Calculated properties

Formula; Symmetry; Case; Functional; Remark; Isotropic hyperfine interaction a_iso with platinum-195 [MHz]
4H-SiC; P63mc; interstitial Pt, 4H polytype, charge +1, spin 1/2, about C1 symmetry, nucleus: Pt with 3 C at 1.93 to 2.18 Å and 4 Si at 2.14 to 2.53 Å, part of the defect, 1.93 Å from the atom with the most spin; DD-PBE0 on HSE06 geometries; "transition-metal guests' couplings missed their lab check; much of the isotropic part may be the PAW potential's error; the orbital term is left out, and may be large"; -382